DFT results

At the HSE06 level, interstitial Pb in PbIBr in Pnma (remark: further charges may be stable) shows a (4+/2+) thermodynamic transition level above the valence band edge of 0.11 eV, a (4+/2+) thermodynamic transition level below the conduction band edge of 3.14 eV, a (2+/0) thermodynamic transition level above the valence band edge of 2.24 eV and a (2+/0) thermodynamic transition level below the conduction band edge of 1.02 eV.